## Y2HfO5 (space group C2/c, #15)
r2SCAN meta-GGA results
shear modulus: 47 GPa
Young's modulus: 121 GPa

## Nd3Sc2Al3O12 (space group Ia-3d, #230)
r2SCAN meta-GGA results
shear modulus: 89 GPa
Young's modulus: 226 GPa

## AgAuAs2Te2 (space group C2)
r2SCAN+rVV10 results
shear modulus: 20 GPa
Young's modulus: 49 GPa

## K2MgSiTe4 (space group I-42m, #121)
r2SCAN+rVV10 results
shear modulus: 13 GPa
Young's modulus: 33 GPa

## W5IrC4 (space group P-6m2, #187)
r2SCAN meta-GGA results
shear modulus: 256 GPa
Young's modulus: 628 GPa

## LiBa2InTe3 (space group P6_3mc, #186)
r2SCAN+rVV10 results
shear modulus: 16 GPa
Young's modulus: 40 GPa

## Ag3In8Ga (space group Pm-3m)
r2SCAN meta-GGA results
shear modulus: 15 GPa
Young's modulus: 40 GPa

## NaSc3S4 (space group P6_3mc, #186)
r2SCAN+rVV10 results
shear modulus: 50 GPa
Young's modulus: 122 GPa

## Li22BeCl24 (space group P-42m, #111)
r2SCAN meta-GGA results
shear modulus: 9 GPa
Young's modulus: 25 GPa

## BiTeI (bismuth telluride iodide) (space group R-3m, #166)
r2SCAN+rVV10 results
shear modulus: 10 GPa
Young's modulus: 26 GPa

## Zn3TeS2 (space group Cc, #9)
r2SCAN meta-GGA results
shear modulus: 32 GPa
Young's modulus: 82 GPa

## CsCuSeS3 (space group P2_13, #198)
r2SCAN+rVV10 results
shear modulus: 7 GPa
Young's modulus: 19 GPa

## CsNaSn2Sb2 (space group R-3m, #166)
r2SCAN+rVV10 results
shear modulus: 16 GPa
Young's modulus: 39 GPa

## MnGe4Te2 (space group P-3m1)
r2SCAN+rVV10 results
shear modulus: 27 GPa
Young's modulus: 69 GPa

## ScTaMn3Co (space group P2_13, #198)
r2SCAN meta-GGA results
shear modulus: 83 GPa
Young's modulus: 204 GPa

## La4Y2O9 (space group C2/m, #12)
r2SCAN meta-GGA results
shear modulus: 51.1 GPa
Young's modulus: 136 GPa

## Tb5S7 (space group C2/m)
r2SCAN+rVV10 results
shear modulus: 43 GPa
Young's modulus: 110 GPa

## PbSc2S4 (space group Pnma, #62)
r2SCAN meta-GGA results
shear modulus: 37 GPa
Young's modulus: 96 GPa

## OsV2N6H6 (space group P6_3/mcm, #193)
r2SCAN+rVV10 results
shear modulus: 65 GPa
Young's modulus: 156 GPa

## BiGaO3 (space group Pc, #7)
r2SCAN meta-GGA results
shear modulus: 51 GPa
Young's modulus: 128 GPa

## AlWO4 (space group Cmmm, #65)
r2SCAN+U results
shear modulus: 130 GPa
Young's modulus: 332 GPa

## AgCuZnSiTe4 (space group I-4)
r2SCAN+rVV10 results
shear modulus: 22 GPa
Young's modulus: 59 GPa

## AlHfNbO6 (space group P2_1/c, #14)
r2SCAN meta-GGA results
shear modulus: 73.6 GPa
Young's modulus: 188 GPa

## ZrSnO4 (space group Pc, #7)
r2SCAN meta-GGA results
shear modulus: 85 GPa
Young's modulus: 220 GPa